Task: estimate the r2SCAN result for Sc₄TiPd₅ (P4/mmm, #123).
Answer: bare intraband plasma frequency ħω_p 5.41 eV, lowest bare plasma energy over all polarisations 4.05 eV, lowest plasmon energy 10.80 eV, −Re(ε)/Im(ε) at a wavelength of 633 nm 0.89, fraction of incident sunlight absorbed by an opaque specimen 37 % and T_vis of a 10 nm film 57 %

Task: estimate the r2SCAN result for Ag₃Au₂Zn₈ (R3̄m, #166).
Answer: bare intraband plasma frequency ħω_p 5.91 eV, lowest bare plasma energy over all polarisations 5.70 eV, lowest plasmon energy 9.89 eV, −Re(ε)/Im(ε) at a wavelength of 633 nm 0.63, fraction of incident sunlight absorbed by an opaque specimen 27 % and T_vis of a 10 nm film 17 %

Q: What does r2SCAN give for PaMnFeP₂ (I4̄m2, #119)?
A: The bare intraband plasma frequency ħω_p is 1.64 eV, the lowest bare plasma energy over all polarisations is 1.50 eV, the lowest plasmon energy is 19.05 eV, the fraction of incident sunlight absorbed by an opaque specimen is 46 %, the T_vis of a 10 nm film is 16 % and the hyperbolic spectral bandwidth Δ(ħω) is 0.00 eV.

Task: estimate the r2SCAN result for NiCu₈Au₂ (C2/m, #12).
Answer: bare intraband plasma frequency ħω_p 6.96 eV, lowest bare plasma energy over all polarisations 6.85 eV, −Re(ε)/Im(ε) at a wavelength of 633 nm 0.91, fraction of incident sunlight absorbed by an opaque specimen 26 %, T_vis of a 10 nm film 32 % and hyperbolic spectral bandwidth Δ(ħω) 0.00 eV

Q: What does r2SCAN give for B2 ErZn (Pm-3m)?
A: The bare intraband plasma frequency ħω_p is 4.65 eV, the lowest plasmon energy is 13.22 eV, the fraction of incident sunlight absorbed by an opaque specimen is 47 %, the T_vis of a 10 nm film is 25 % and the avg. Im ε_inter for λ from 800 to 2500 nm is 14.

Task: estimate the r2SCAN result for La₂Ag₂Sn (Immm, #71).
Answer: bare intraband plasma frequency ħω_p 3.19 eV, lowest bare plasma energy over all polarisations 2.74 eV, lowest plasmon energy 11.02 eV, −Re(ε)/Im(ε) at a wavelength of 633 nm 0.14, fraction of incident sunlight absorbed by an opaque specimen 44 % and T_vis of a 10 nm film 29 %

Q: What does r2SCAN give for Zr₃ON (R3̄, #148)?
A: The bare intraband plasma frequency ħω_p is 2.97 eV, the lowest bare plasma energy over all polarisations is 2.61 eV, the lowest plasmon energy is 14.30 eV, the fraction of incident sunlight absorbed by an opaque specimen is 49 %, the T_vis of a 10 nm film is 32 % and the hyperbolic spectral bandwidth Δ(ħω) is 0.00 eV.

Q: What does r2SCAN give for CaLa4Mg2 (R-3m)?
A: The bare intraband plasma frequency ħω_p is 2.72 eV, the lowest bare plasma energy over all polarisations is 2.64 eV, the lowest plasmon energy is 9.71 eV, the −Re(ε)/Im(ε) at a wavelength of 633 nm is 0.62, the fraction of incident sunlight absorbed by an opaque specimen is 34 % and the T_vis of a 10 nm film is 25 %.